Computed values

initially bare amorphous HfO2, then modified (O replaced by 2 Cl: 0.8 per nm²), recoil ejection of HfCl from the surface, kick along the outward normal to the group HfCl as a whole with ligands that it shared with its neighbours, which has 5 Hf-O and 1 Cl-Hf bonds to the surface and whose Hf lies 1.50 Å below the highest atom, 1.19 nm² cell at 0 K by r2SCAN (remark: a learned potential made the glass) → mean length of its Hf-O bonds to the surface before the kick 2.10 angstrom, Cl–Hf distance (bond to the surface, before recoil) 2.64 angstrom, d(Hf-Cl) within the group, prior to the kick 2.56 angstrom, net charge of the group from Bader analysis before the impulse 1.87 e, Bader charge on the kicked Hf atom before the kick 2.55 e, mean partial charge from Bader analysis on the hafnium attached to it before momentum transfer 2.63 e